Simulation summary

Formula & System & Theory & Mean bond length around Sc [angstrom] \\
\hline
t-HfO$_{2}$:Sc (P42/nmc) with 6.25% Sc on the cation sublattice and 1.56% charge-compensating V_O on the O sublattice & clamped to the polar phase's (001) plane at -2% biaxial strain, in its own lowest orientation, one quasi-random Hf30Sc2O63 cell & r²SCAN+rVV10 & 2.157 \\